compound; case; functional; remark; result
amorphous SiO2 with 4.1 OH per nm²; "band of the rock of CH2 bonded to two C (mixed with the rock of CH3 bonded to C; one mode per cell) at the reacting site before the step O-H* + O-Ru(EtCp)* → (O)2Ru* + EtCpH (earlier: Ru(EtCp)(dmpd) binds at O-H and loses dmpd as Hdmpd; dmpd = 2,4-dimethylpentadienyl), 1.5 nm² cell"; PBEsol; "not checked against measurements; one small patch, and a learned potential made the glass; rough, from few k-points"; infrared intensity (per cell, summed over both in-plane directions) 43 km/mol
H-terminated Si(100)-(2×1) (one H per dimer atom); band of the C-H stretch of CH bonded to two C and Si (one mode per cell) at the reacting site after the step Si-H* + CoCp2 → Si-C5H5* + CoH(C5H5), slab model with a cell area of 1.2 nm²; rev-vdW-DF2; "not checked against measurements; the product may have lower forms"; infrared intensity (per cell, field normal to the surface) 0.2 km/mol